Computed values

Q: What does LDA give for NaLi2As (space group R3m) (remark: doubtful: the gap is so narrow that the bands may be inverted)?
A: The conduction-band effective mass is 0.10 m0.

Task: estimate the r²SCAN+D3(BJ) result for POBr (space group P4/nmm, No. 129).
Answer: conduction-band effective mass 0.20 m0

Q: What does optB88-vdW give for Na2SrSiO4 (space group I-42m)?
A: The conduction-band effective mass is 0.42 m0.

Q: What does vdW-DF-cx give for LiKAl2S4 (space group I-4, No. 82)?
A: The conduction-band effective mass is 0.37 m0.